Computed values

reconstructed m-HfO2(001) (initially bare) with 0.9 per nm² of O→2 F substitutions, recoil ejection of Hf from the surface, kick along the outward normal to the Hf atom, which has 5 Hf-O and 1 Hf-F bonds to the surface and lies 1.20 Å below the highest atom, 1.06 nm² cell at 0 K, one trajectory after a recoil of 18.36 eV, the departing fragment being the kicked atoms with any ligands that hung on them, less any that have broken away by r2SCAN molecular dynamics => kinetic energy associated with the fragment's normal velocity at 13.32 fs 16.33 eV, kinetic energy associated with the fragment's normal velocity at 24.37 fs 13.86 eV, kinetic energy associated with the fragment's normal velocity at 38.99 fs 11.02 eV, kinetic energy associated with the fragment's normal velocity at 52.48 fs 9.39 eV, kinetic energy associated with the fragment's normal velocity at 70.02 fs 7.23 eV, kinetic energy associated with the fragment's normal velocity at 89.62 fs 4.46 eV
initially bare Al(111), then modified (added H: 29.0 per nm²), recoil ejection of Al from the surface, kick along the outward normal to the Al atom, which has 6 Al-H and 1 Al-Al bonds to the surface and lies 1.93 Å below the highest atom, 0.83 nm² cell at 0 K, one trajectory after a recoil of 6.317 eV, the departing fragment being the kicked atoms with any ligands that hung on them, less any that have broken away by r2SCAN molecular dynamics => kinetic energy associated with the fragment's normal velocity at 87.12 fs 0.49 eV, kinetic energy associated with the fragment's normal velocity at 118.08 fs 0.24 eV, kinetic energy associated with the fragment's normal velocity at 161.26 fs 0.12 eV
reconstructed amorphous SiO2 with OH, plus 0.7 HF per nm², recoil ejection of Si(OH)2 from the surface, E_recoil = 16.64 eV applied to Si(OH)2 as a whole along the outward surface normal, 2 Si-O surface bonds, Si 2.52 Å below the topmost atom, 1.45 nm² cell, 0 K, single trajectory, desorbing fragment = kicked atoms and any ligands dragged along, minus those lost by r2SCAN molecular dynamics (remark: a learned potential made the glass) => kinetic energy associated with the fragment's normal velocity at 7.54 fs 14.39 eV, kinetic energy associated with the fragment's normal velocity at 15.09 fs 11.28 eV, kinetic energy associated with the fragment's normal velocity at 24.29 fs 8.03 eV, kinetic energy associated with the fragment's normal velocity at 36.28 fs 5.40 eV, kinetic energy associated with the fragment's normal velocity at 48.28 fs 4.40 eV, kinetic energy associated with the fragment's normal velocity at 63.28 fs 2.84 eV